Computed values

compound; symmetry; case; functional; remark; surface energy [J/m2]
intermetallic Mg2NbPd3(110) surface; P4/mmm, #123; 6.2 Å film; HSE; doubtful: it includes the strain energy of another functional's geometry; 1.46